Simulation summary

We ran DFT-HSE06 on a neutral Y vacancy in Mg3YPd4 (P4/mmm) (32-atom cell, from the pure elements) (remark: doubtful: it includes the strain energy of another functional's geometry) and found that its E_form is 2.86 eV.
When a neutral Al vacancy defect in orthorhombic In₂AlP₃ (C222₁) (24-atom cell, from the pure elements) is calculated with PET-OMAD-S (machine-learned potential), the E_form is 4.87 eV.
When a neutral Pd vacancy defect in triclinic Sr₃PdGa₃ (P1̄) (28-atom cell, from the pure elements) is calculated with DFT-PBEsol, the E_form is 1.98 eV.
When neutral interstitial Os in tetragonal PbOsO₃ (I4₁/amd) (40-atom cell, from the pure elements) is calculated with DFT-r2SCAN, the E_form is 4.28 eV.
When a neutral Pt vacancy defect (site 3 of 3) in rhombohedral Th₃Pt₄ (R3̄) (28-atom cell, Th-rich) is calculated with DFT (LDA) (remark: doubtful: it includes the strain energy of another functional's geometry), the E_form is 0.61 eV.
We ran BEEF-vdW on a neutral Te vacancy defect (site 3 of 5) in monoclinic Cu₄GaTe₅ (Cm) (30-atom cell, from the pure elements) (remark: doubtful: it includes the strain energy of another functional's geometry) and found that its E_form is 0.77 eV.
We ran DFT-r2SCAN on a neutral Br vacancy defect in rhombohedral BaCaSbBr (R3̄m) (32-atom cell, from the pure elements) and found that its E_form is 4.37 eV.
When neutral interstitial Cd in trigonal Mg₃Cd₃STe₅ (P3m1) (48-atom cell, from the pure elements) is calculated with DFT-r2SCAN, the E_form is 1.62 eV.
We ran MACE-MPA-0 (machine-learned potential) on a neutral Al vacancy defect (site 1 of 4) in trigonal WMoCuAl₉ (P312) (36-atom cell, from the pure elements) and found that its E_form is 1.41 eV.
We ran DFT-r2SCAN on a neutral O vacancy defect (site 1 of 2) in orthorhombic LiBC₂O₄F₂ (Cmcm) (40-atom cell, from the pure elements) and found that its E_form is 4.96 eV.
We ran DFT-PBEsol on a neutral Te vacancy (next to 3 Cd and 1 Zn) in Cd3ZnSTe3 (Amm2) (32-atom cell, from the pure elements) and found that its E_form is 1.62 eV.
We ran PET-MAD-S 1.6 (machine-learned potential) on a neutral As vacancy defect (site 3 of 3) in tetragonal Ca₂Pd₃AuAs₄ (P4̄m2) (40-atom cell, from the pure elements) and found that its E_form is 1.41 eV.
We ran DFT (LDA) on neutral interstitial Zn in hexagonal Sc₃Co₂Zn₃ (P6̄2m) (24-atom cell, from the pure elements) (remark: doubtful: it includes the strain energy of another functional's geometry) and found that its E_form is -0.42 eV.
When neutral antisite C on the N sublattice (site 3 of 3) in tetragonal Hf₄ZrC₂N₃ (I4mm) (50-atom cell, from the pure elements) is calculated with DFT-HSE06 (remark: doubtful: it includes the strain energy of another functional's geometry), the E_form is 1.06 eV.
We ran DFT (LDA) on a neutral O vacancy in Sc2Ti2Sn2O (I4/mmm) (35-atom cell, from the pure elements) (remark: doubtful: it includes the strain energy of another functional's geometry) and found that its E_form is 6.28 eV.
We ran r²SCAN+D3(BJ) on a neutral O interstitial defect in monoclinic Sc₆AsP₂Sb₃ (C2/m) (36-atom cell, from the pure elements) (remark: doubtful: it includes the strain energy of another functional's geometry) and found that its E_form is -1.91 eV.
We ran MS0 on a neutral Mg vacancy defect in rhombohedral ordered Mg₀.₅Zn₀.₅Al₂O₄ (R3m) (56-atom cell, from the pure elements) (remark: doubtful: it includes the strain energy of another functional's geometry) and found that its E_form is 8.35 eV.
When a neutral Pt vacancy defect (site 1 of 4) in monoclinic HfMoPt₄Si₆ (Pm) (24-atom cell, from the pure elements) is calculated with OFR2 (remark: doubtful: it includes the strain energy of another functional's geometry), the E_form is 2.91 eV.
We ran DFT-r2SCAN on a neutral Ta vacancy defect (site 4 of 5) in monoclinic Ta₁₁Ru (C2/m) (24-atom cell, Ta-rich) and found that its E_form is 3.85 eV.
When neutral interstitial Sc in rhombohedral Sc₃Ag₃InSe₈ (R3̄m) (30-atom cell, from the pure elements) is calculated with SCAN+rVV10 (remark: doubtful: it includes the strain energy of another functional's geometry), the E_form is -4.63 eV.
When a neutral Ni vacancy defect in hexagonal TaNiSi (P6̄2m) (27-atom cell, from the pure elements) is calculated with SevenNet-l3i5 (machine-learned potential), the E_form is 1.51 eV.
We ran SevenNet-l3i5 (machine-learned potential) on neutral antisite Ag on the Al sublattice (site 1 of 2) in tetragonal LiAgAl₂Se₄ (I4̄) (32-atom cell, from the pure elements) and found that its E_form is 2.81 eV.
We ran r²SCAN+D3(BJ) on a neutral Ca vacancy defect in tetragonal ordered CaZn₂Ge₀.₅Si₁.₅ (P4̄m2) (30-atom cell, from the pure elements) and found that its E_form is 3.12 eV.
When a neutral Al vacancy defect (site 1 of 5) in triclinic Mo₂NiAl₉ (P1) (36-atom cell, from the pure elements) is calculated with MS-B86bl (remark: doubtful: it includes the strain energy of another functional's geometry), the E_form is 1.55 eV.
We ran PET-OMAD-S (machine-learned potential) on neutral antisite Rh on the Zn sublattice (next to 4 Cu, 2 Rh and 6 Zn) in monoclinic RhCu₂Zn₅ (C2/m) (32-atom cell, from the pure elements) and found that its E_form is -0.06 eV.
We ran r²SCAN+rVV10 on a neutral Rb vacancy defect in tetragonal RbMnCl₂Br (I4/mcm) (40-atom cell, from the pure elements) and found that its E_form is 5.19 eV.
When neutral antisite Rh on the Mg sublattice in hexagonal Mg₂RhGa (P6₃/mmc) (32-atom cell, from the pure elements) is calculated with r²SCAN+SOC (remark: doubtful: it includes the strain energy of another functional's geometry), the E_form is -0.48 eV.
When a neutral O vacancy defect (site 1 of 4) in orthorhombic MgZn₆O₇ (Imm2) (28-atom cell, from the pure elements) is calculated with DFT-HSE06 (remark: doubtful: it includes the strain energy of another functional's geometry), the E_form is 4.97 eV.
When a neutral Pd-on-Pt antisite in Sc2PtPd (P4/mmm) (32-atom cell, from the pure elements) is calculated with MACE-MPA-0 (machine-learned potential), the E_form is 0.67 eV.
When a neutral Nb vacancy defect (site 2 of 2) in trigonal ordered NbW₀.₅Mo₀.₅Se₄ (P3m1) (36-atom cell, from the pure elements) is calculated with vdW-DF-cx (remark: doubtful: it includes the strain energy of another functional's geometry), the E_form is 4.66 eV.
We ran DFT-HSE06 on neutral interstitial Se in monoclinic Zn₆S₅Se (C2) (36-atom cell, from the pure elements) and found that its E_form is 2.72 eV.
We ran BLYP on neutral antisite Sb on the Ni sublattice in tetragonal CaNiSb₂ (P4/nmm) (32-atom cell, from the pure elements) (remark: doubtful: it includes the strain energy of another functional's geometry) and found that its E_form is 2.47 eV.